Calculated properties

hydroxylated α-cristobalite SiO₂(101) with 4.9 single silanols per nm², reaction O-SiMe3* + MgCp2 → O-Mg(C5H5)* + Si(C5H5)Me3 (inhibitor's displacement; following O-H* + SiMe3(NMe2) → O-SiMe3* + HNMe2; the grafted Si is bonded to one O of the surface), lateral cell area of 1.63 nm² by r2SCAN+rVV10 -> d(Mg–O) at the TS (bond formed) 2.08 Å, d(Si–C) at the TS (bond formed) 2.21 Å, d(Si–O) at the TS (bond cleaved) 2.13 Å, d(Mg–C) at the TS (bond cleaved) 3.28 Å, lower bound on the magnitude of the imaginary frequency at the transition state 165 1/cm